DFT results

Ir3Cu2 (10-11) [R-3m], 9.2 Å thick
functional: HSE06
work function Φ: 5.06 eV

Pd5Ag7 (100) [C2/m], 6.4 Å thick
functional: optPBE-vdW
work function Φ: 5.04 eV